{"formula": "Nb substitutional at the Sn site of freestanding single-layer 1T-SnS2", "xc": "HSE06", "remark": "such values missed their lab check", "transition level above valence band (+1/0) [eV]": 1.20, "transition level below conduction band (+1/0) [eV]": 1.32, "transition level relative to the vacuum level (+1/0) [eV]": -6.24, "transition level above valence band (0/-1) [eV]": 2.00, "transition level below conduction band (0/-1) [eV]": 0.52, "transition level relative to the vacuum level (0/-1) [eV]": -5.44}
{"formula": "non-crystalline In–Ga–Zn oxide with [In]:[Ga]:[Zn] = 3:1:1", "case": "Ga atom (bonded to 4 O; 2.52 Å from the defect) at interstitial H (charge -1; as a hydroxyl; nearest metals Ga at 2.5 Å, In at 2.7 Å, Ga at 2.7 Å, In at 2.9 Å and Ga at 3.1 Å)", "xc": "r2SCAN", "remark": "such values missed their lab check; a learned potential made the glass; it may ionize in a larger cell; metals trap two of the electrons, and in HSE06 such forms are almost never as stable as charge +1; includes a lasting rearrangement of the glass", "quadrupole coupling C_Q of ⁷¹Ga [MHz]": -7.3, "field-gradient asymmetry η": 0.48}
{"formula": "non-crystalline In–Ga–Zn oxide with [In]:[Ga]:[Zn] = 2:1:3", "case": "O atom (of a hydroxyl; neighbours Zn at 1.93 Å (which has 4 O), Zn at 2.08 Å (5 O), Zn at 2.14 Å (5 O); H at 0.976 Å; 0.98 Å from the defect) at interstitial H (charge -1; as a hydroxyl; nearest metals Zn at 2.3 Å, Zn at 2.4 Å, Zn at 2.5 Å, Zn at 2.6 Å and In at 2.8 Å)", "xc": "LAK ΔSCF on r²SCAN geometries", "remark": "a learned potential made the glass; metals trap two of the electrons, and in HSE06 such forms are almost never as stable as charge +1; includes a lasting rearrangement of the glass; without the cell's charged background, about 0.2 eV higher per unit of positive charge", "core-level O 1s binding-energy shift (relative to its element's mean in the defect-free film) [eV]": 1.27}
{"formula": "sphalerite-type CdTe", "case": "Na_Cd-In_Cd associate, charge 0, atom: Te with 1 In at 2.78 Å, 2 Cd at 2.85 Å and 1 Na at 2.98 Å, 2.8 Å from the defect", "xc": "r²SCAN ΔSCF", "remark": "such values missed their lab check, which had only other elements", "core-level Te 3d binding-energy shift (relative to the perfect crystal) [eV]": -0.01, "initial-state part of the Te 3d shift (relative to the perfect crystal) [eV]": -0.07, "final-state (screening) part of the Te 3d shift (relative to the perfect crystal) [eV]": 0.06}
{"formula": "TiB2", "sg": "P6/mmm", "case": "cleavage on the (10-10) plane, AlB2 prototype", "xc": "r2SCAN", "remark": "this method missed its lab check; r2SCAN probably overstates the clean faces' magnetism; leaves out plastic flow and lattice trapping", "Griffith mode-I fracture toughness (lowest over the crack front's directions) [MPa m^0.5]": 2.31, "Griffith mode-I fracture toughness (highest over the crack front's directions) [MPa m^0.5]": 2.40}
{"formula": "TiSi2(001) (Strukturbericht C54, clean surface)", "case": "surface Ti atom (bonded to 8 Si, and to I and Ti of the adsorbate; level with the adsorbate-free surface's top heavy atom; one of 2 alike) beside intact adsorbed TiI4, areal coverage of 0.64 per square nanometer", "xc": "r²SCAN on r²SCAN+rVV10 geometries", "remark": "the thin slab distorts; the surface is metastable, as it has a lower form; partly dissociated, with a bond stretched by over 18%", "Bader charge of Ti (ground state) [e]": 1.28, "Bader charge of Ti (with the core hole, counting its charge) [e]": 0.87}
{"formula": "InF3(01-12)", "case": "ligand transfer F* + NbCl5 → Cl* + NbFCl4, which hands Cl to a top In atom (originally bonded to 6 F), 1.17 nm² cell", "xc": "rev-vdW-DF2//r²SCAN+rVV10", "remark": "not checked against measurements", "adsorption energy before reaction (negative if bound) [eV]": -1.39, "reaction energy (from the separated reactants to the separated products) [eV]": -0.57}
{"formula": "HfS2", "sg": "P-3m1", "case": "1T, tension along [10-10], other stresses relaxed", "xc": "r²SCAN+rVV10", "remark": "not checked against measurements; approximate; only a few wavevectors were tested", "true stress at the first instability (by a soft phonon) [GPa]": 14.4, "engineering tensile strain at the first instability [%]": 12.9}